When Y2InSn2 (P4/mbm) is calculated with r2SCAN (remark: elastically unstable), the elastic stiffness constant C11 is 39.1 GPa, the elastic stiffness constant C12 is 92.4 GPa, the elastic stiffness constant C13 is 44.4 GPa, the elastic stiffness constant C33 is 112 GPa, the elastic stiffness constant C44 is 36.3 GPa and the elastic stiffness constant C66 is 14.3 GPa.
We ran r2SCAN on BaMg9Zn3 (C2/m) and found that its elastic stiffness constant C44 is 39.9 GPa, its elastic stiffness constant C55 is 18.0 GPa, its elastic stiffness constant C66 is 25.2 GPa, its elastic stiffness constant C15 is 0.1 GPa, its elastic stiffness constant C25 is -7.1 GPa and its elastic stiffness constant C35 is 5.7 GPa.
We ran r2SCAN on orthorhombic strontium tantalum oxynitride (SrTaO2N) (Pmn21) and found that its elastic stiffness constant C11 is 350 GPa, its elastic stiffness constant C12 is 92.4 GPa, its elastic stiffness constant C13 is 89.8 GPa, its elastic stiffness constant C22 is 297 GPa, its elastic stiffness constant C23 is 63.3 GPa and its elastic stiffness constant C33 is 298 GPa.
When BaRh2In2 (C2/m) is calculated with r2SCAN, the elastic stiffness constant C11 is 72.3 GPa, the elastic stiffness constant C12 is 38.8 GPa, the elastic stiffness constant C13 is 38.6 GPa, the elastic stiffness constant C22 is 116 GPa, the elastic stiffness constant C23 is 64.9 GPa and the elastic stiffness constant C33 is 102 GPa.